First-principles data

## gaseous Ni(MeCp)2⁻, doublet, anion of: bis(methylcyclopentadienyl)nickel
ωB97X-D3(BJ) results
zero-point energy: 5.967 eV

## gaseous BH⁺, doublet, cation of: boron monohydride
ωB97X-D3(BJ) results
zero-point energy: 0.158 eV
ω_harm: 2548 cm^-1

## gaseous GeFCl2⁻, singlet, anion of: dichlorofluorogermyl radical
ωB97X-D3(BJ) results
zero-point energy: 0.106 eV

## gaseous AlBr2I, name: dibromoiodoaluminium
ωB97X-D3(BJ) results
zero-point energy: 0.096 eV

## gaseous HfMeF3⁻, doublet, anion of: trifluoro(methyl)hafnium
ωB97X-D3(BJ) results
zero-point energy: 1.058 eV
lowest harmonic wavenumber ν̃_min: 95 cm^-1
maximum harmonic wavenumber ν̃_max: 3111 cm^-1

## gaseous Si(SiCl3)Cl2⁻, singlet, anion of: dichloro(trichlorosilyl)silicon
ωB97X-D3(BJ) results
zero-point energy: 0.251 eV
lowest harmonic wavenumber ν̃_min: 34 cm^-1
maximum harmonic wavenumber ν̃_max: 578 cm^-1

## gaseous Hf(NH2)(NMe2)2⁺, singlet, cation of: amidobis(dimethylamido)hafnium
ωB97X-D3(BJ) results
zero-point energy: 5.177 eV

## gaseous InCl2(NiPr2)⁻, doublet, anion of: dichloro(diisopropylamido)indium
ωB97X-D3(BJ) results
zero-point energy: 5.343 eV

## gaseous Te(iPr)F⁺, doublet, cation of: fluoro(isopropyl)tellurium
ωB97X-D3(BJ) results
zero-point energy: 2.615 eV

## gaseous Sn(NH2)2, name: diamidotin
ωB97X-D3(BJ) results
zero-point energy: 1.348 eV
lowest harmonic wavenumber ν̃_min: 203 cm^-1
maximum harmonic wavenumber ν̃_max: 3706 cm^-1

## gaseous BF2Br, name: bromodifluoroborane
ωB97X-D3(BJ) results
zero-point energy: 0.281 eV

## gaseous HfMeF3⁺, doublet, cation of: trifluoro(methyl)hafnium
ωB97X-D3(BJ) results
zero-point energy: 1.049 eV
lowest harmonic wavenumber ν̃_min: 64 cm^-1
maximum harmonic wavenumber ν̃_max: 3211 cm^-1

## gaseous Ti(NH2)⁻, triplet, anion of: amidotitanium
ωB97X-D3(BJ) results
zero-point energy: 0.610 eV

## gaseous GeF2(OH)2⁻, doublet, anion of: difluorodihydroxygermane
ωB97X-D3(BJ) results
zero-point energy: 0.858 eV
lowest harmonic wavenumber ν̃_min: 146 cm^-1
maximum harmonic wavenumber ν̃_max: 3875 cm^-1

## gaseous SiH2(NEt2)⁻, singlet, anion of: (diethylamido)dihydridosilicon
ωB97X-D3(BJ) results
zero-point energy: 4.174 eV

## gaseous RhBr2⁻, triplet, anion of: rhodium dibromide
ωB97X-D3(BJ) results
zero-point energy: 0.034 eV

## gaseous ZrCl3(NH2)⁻, doublet, anion of: amidotrichlorozirconium
ωB97X-D3(BJ) results
zero-point energy: 0.728 eV
lowest harmonic wavenumber ν̃_min: 39 cm^-1
maximum harmonic wavenumber ν̃_max: 3635 cm^-1

## gaseous Ni(dmamp)⁺, triplet, cation of: (1-dimethylamino-2-methyl-2-propoxo)nickel
ωB97X-D3(BJ) results
zero-point energy: 5.513 eV

## gaseous AlPhCl⁻, singlet, anion of: chloro(phenyl)aluminium
ωB97X-D3(BJ) results
zero-point energy: 2.488 eV

## gaseous SnH3(SMe)⁻, doublet, anion of: trihydrido(methanethiolato)tin
ωB97X-D3(BJ) results
zero-point energy: 1.521 eV

## gaseous SeHEt, name: ethylhydridoselenium
ωB97X-D3(BJ) results
zero-point energy: 2.018 eV

## gaseous MoH(CO)3⁺, singlet, cation of: tricarbonylhydridomolybdenum
ωB97X-D3(BJ) results
zero-point energy: 0.914 eV
lowest harmonic wavenumber ν̃_min: 102 cm^-1
maximum harmonic wavenumber ν̃_max: 2234 cm^-1

## gaseous ZnCl(hfac)⁺, doublet, cation of: chloro(hexafluoroacetylacetonato)zinc
ωB97X-D3(BJ) results
zero-point energy: 1.837 eV

## gaseous InMe2(NMe2)⁻, doublet, anion of: (dimethylamido)dimethylindium
ωB97X-D3(BJ) results
zero-point energy: 4.068 eV